Computed values

transition-state theory on r²SCAN+rVV10 (no better than guessing on published processes) predicts that the initial uptake of bis(cyclopentadienyl)dimethylhafnium after the inhibitor (dimethylamino)trimethylsilane (100 Pa; a full layer wherever it stays) on bare W(110) surface versus an amorphous Si3N4 surface with 4.3 NH2 per nm² and 4.3 NH per nm² (precursor partial pressure 10 Pa) (remark: this method missed its lab check on sticking probabilities; first steps on ideal surfaces, not a film's selectivity; one patch of a glass that a learned potential made; the slab has a lower form; this approach missed its lab check on selectivity; uptake on W(110) is rough) has a log10 of the uptake rate on W(110) over that on Si3N4 (150 °C) of -13.8 and a log10 of the uptake rate on W(110) over that on Si3N4 (250 °C) of -11.4.